r²SCAN+U predicts that trigonal IrNiAsO<sub>6</sub> (P-31c, No. 163) has a magnetic moment on the nickel atom of 1.70 Bohr magnetons, a magnetic moment on the iridium atom of -0.72 Bohr magnetons and a magnetic moment on the oxygen atom of -0.11 Bohr magnetons.
r2SCAN predicts that hexagonal NiCr<sub>4</sub>Ti<sub>9</sub> (P6<sub>3</sub>/mmc, No. 194) has a magnetic moment on the nickel atom of 0.09 Bohr magnetons.
r2SCAN predicts that CoHf4S8 (C2/m) has a magnetic moment on the cobalt atom of 1.85 Bohr magnetons.
r2SCAN gives hexagonal InCuGd (P-62m, No. 189) a magnetic moment on the gadolinium atom of 7.21 Bohr magnetons.